{"compound": "SrCaIr2O6", "space_group": "Amm2", "system": "SL with (m, n) = (1, 1)", "method": "DFT (r2SCAN)", "volume [Å³ per atom]": 11.7}
{"compound": "Ba2La2Cu2Se3S3", "space_group": "P-1", "system": "SL with (m, n) = (2, 2)", "method": "DFT (r2SCAN)", "volume [Å³ per atom]": 27.9}